Formula & Symmetry & System & Functional & Result \\
\hline
ordered Na0.5Li0.5CdI3 & Cm & - & PET-MAD-S 1.6 (machine-learned potential) & volume 37.9 Å³/atom \\
PtAu2 & C2/m & uniaxially strained by -2.4% along [100] & DFT-PBEsol & volume 16.3 Å³/atom \\
Zr5Ru3 & P4/mmm & uniaxially strained by -2.25% along [110] & DFT-HSE06 & frequency of the lowest Γ-point optical mode (negative values denote imaginary frequencies) 62.64 cm⁻¹ \\
ScRuP & P-62m & - & DFT-r2SCAN & average DOS within approximately ±0.2 eV of the Fermi level 0.295 states/eV per atom \\